First-principles data

monoclinic hafnium oxide in P2_1/c, no. 14, La dopant on a Hf site adjacent to an O monovacancy (La_Hf–V_O), charge +2, spin 1/2, on the O site with 3 Hf at a mean 2.08 Å, about C1 symmetry, nucleus: Hf with 7 O at 2.03 to 2.59 Å, 2.59 Å from the atom with the most spin; hybrid DFT (HSE06) (remark: the isotropic part lacks core polarization); ¹⁷⁷Hf principal hyperfine coupling constant (smallest in magnitude) -3.89 MHz; principal component of A(¹⁷⁷Hf) with the second-largest magnitude -4.34 MHz; largest-magnitude principal value of the ¹⁷⁷Hf hyperfine tensor -4.48 MHz
adsorbate-free Ir(111), reaction SiH3(NiPr2) → SiH3* + NiPr2* (dissociative adsorption), periodic surface cell, 1.02 nm²; rev-vdW-DF2//r2SCAN+rVV10 (remark: not checked against measurements; a structure isn't fully relaxed; crowded by its periodic images; other bonds change too); reaction energy relative to the separated reactants -2.16 eV
amorphous InGaZnO4 (cooled at 270 K/ps), H atom (neighbours In at 1.78 Å (which has 4 O), Zn at 1.80 Å (4 O); nearest O at 2.55 and 2.70 Å) at an O vacancy holding one H (charge +1; as H on metal; the missing O was bonded to 2 In, 1 Ga and 1 Zn; nearest metals In at 2.0 Å, Zn at 2.2 Å, In at 2.8 Å, Ga at 3.3 Å and Ga at 3.5 Å); DFT (r2SCAN) (remark: such values missed their lab check, which had only other elements; a learned potential made the glass; includes a lasting rearrangement of the glass); C_Q (e²qQ/h) of ²H 0.073 MHz; quadrupolar asymmetry parameter ηQ 0.11
Al at the Σ3(112)[1-10] symmetric tilt GB in fcc Cu, number of solute atoms per unit GB area = 1.6 nm⁻²; DFT (r2SCAN) (remark: this method missed its lab check); energy change on moving the solute from its most stable bulk Cu site to the most stable segregation site (negative if bound) -0.09 eV
layer of adsorbed CH2CHCH2 on Ni/Si-terminated NiSi(010) (lattice parameters b < a < c), cell cross-section 1.16 nm^2; r2SCAN+rVV10//rev-vdW-DF2 (remark: not checked against measurements; the surface itself rearranges); E_f per adsorbate at 1.7 nm⁻² (average, referenced to CH4(g) and H2(g)) 1.62 eV
RuH(PF2)2(PF3)2* fragmentation step giving RuH(PF2)2(PF3)* + PF3* on an Ru(0001) slab; rev-vdW-DF2 (remark: this method missed its lab check; a bond is so stretched that an adsorbate may be little more than its pieces; the barrier may be far too high, as the path may not begin at the reactant's lowest pose; the path may not begin at the reactant's pose); forward activation barrier from the adsorbed reactant 0.47 eV
monoclinic (P21/c) Hf0.5Zr0.5O2 with Ca on 6.25% of the cation sites and W on 6.25% of the cation sites, stress-free, one quasi-random Hf14Zr14Ca2W2O64 cell; hybrid DFT (HSE06); average low-frequency dielectric constant at constant strain 19.7; lowest principal static κ at fixed strain 16.2; intermediate principal component of the static permittivity tensor (clamped) 20.7; highest principal component of the static clamped-strain permittivity 22.3
SiC in P63mc, In on Si's site at the quadruple Shockley stacking fault (4,4) on (0001), 4H polytype, Zhdanov numbers counted towards the Si face, charge -1, relative to its hexagonal site in the bulk on the polar fault's lower-energy side; r2SCAN (VASP) (remark: not checked against measurements; uncertain by about 0.01 eV from the potential step across the fault); relative defect energy ΔE at a hexagonal (h) site 0.9 Å from the fault mid-plane towards the anion-polar face 0.124 eV; site energy ΔE in a cubic stacking environment, 1.6 Å from the centre of the planar defect towards the cation-terminated face 0.167 eV; segregation energy E_seg (negative if favorable) in locally cubic stacking, 3.5 Å from the fault center on the anion-face side 0.210 eV; site energy ΔE in a cubic stacking environment, 4.1 Å from the centre of the planar defect towards the cation-terminated face 0.153 eV; segregation energy E_seg (negative if favorable) in locally cubic stacking, 13.5 Å from the fault center on the anion-face side 0.286 eV
extra O atom at an interstitial site in a stack of amorphous Al2O3 between TaN(001) electrodes, electrode side of interface 1, 2.9 Å from the interface, 8.0×10¹³ /cm²; DFT (r2SCAN) (remark: one site in one model; the defect moves or rebonds away from this site); nearest-neighbor distance of the O atom, to Ta 2 Å; Q_Bader(O) -1.34 e
O diffusion into the Al/Co-terminated CoAl(110) surface, 10.3 oxygen adatoms per square nanometer (7 per cell), all left on the surface but the most weakly bound, which moves from its best surface site to its best buried site no deeper than 2.15 Å; RPBE on rescaled rev-vdW-DF2 geometries (remark: not checked against measurements; magnetic, but relaxed without spin); energy barrier for the entire pathway, neglecting zero-point vibrational energy 1.44 eV
wurtzite gallium nitride, interstitial H atom adjacent to the N self-interstitial (H_i–N_i), charge +1, C1 symmetry, local vibrational mode: the highest of 7, mainly a stretch of N-H; PBEsol at r2SCAN's lattice; harmonic vibrational wavenumber 3002 cm^-1
surface reaction H2O* + Cl* → HCl* + OH* on the Si-terminated (112) surface of tetragonal WSi2; r2SCAN+rVV10//rev-vdW-DF2 (remark: the same calculation in rev-vdW-DF2 missed its lab check; a lower minimum lies just before the saddle; the top lies below the separated reactants or products); ΔE‡ from the separately adsorbed reactants 0.36 eV
splitting of surface-bound NH3 into surface-bound NH2 and one hydrogen adatom on the molybdenum/silicon-terminated (110) face of tetragonal MoSi2; harmonic transition-state theory on RPBE//rev-vdW-DF2; lg(k_fwd/s⁻¹) at 200 °C -2.5; lg(k_fwd/s⁻¹) at 300 °C 0.2; lg(k_fwd/s⁻¹) at 400 °C 2.1; base-10 logarithm of the per-site reverse rate constant in s⁻¹ at 300 °C and unit coverages 2.0; log10 of the reaction probability per incident gas molecule at 300 °C -9.7
gas-phase dissociative electron attachment e⁻ + HfCl(OMe) → HfCl⁻ + OCH3; PBE0-D3(BJ)//ωB97X-D3(BJ) (remark: not checked against measurements; the spin-orbit correction may lower a closed shell slightly too much); thermodynamic threshold energy at 0 K 4.64 eV
Pt(MeCp)Me3 adsorbed on bare Mo(110), non-dissociative adsorption, θ = 0.89 nm⁻²; r2SCAN+rVV10 (remark: partly dissociated, with a bond stretched by over 18%); Q_Bader(adsorbate), net -1.73 e; work function change upon adsorption -0.82 eV
alpha-quartz SiO2 in P3221, Ga on Si's site next to N on O's site, charge -1, spin 1/2, about C1 symmetry, nucleus: O with 1 Si at 1.57 Å and 1 Ga at 1.81 Å, 2.96 Å from the atom with the most spin; hybrid DFT (HSE06); net p-electron spin within the atom's projector augmented-wave sphere 0.010 electrons